DFT results

crystal & system & functional & remark & E$_{seg}$ vs. substitutional solute in bulk TiSi$_{2}$ (E$_{seg}$ < 0: segregation favored) [eV] \\
\hline
aluminum substituted for titanium at the (101) twin boundary in C54-structured TiSi$_{2}$ & substituting on the most open Ti site, one solute atom per 0.80 nm², with a the shortest axis and c the longest & r²SCAN & not checked against measurements & -0.22 \\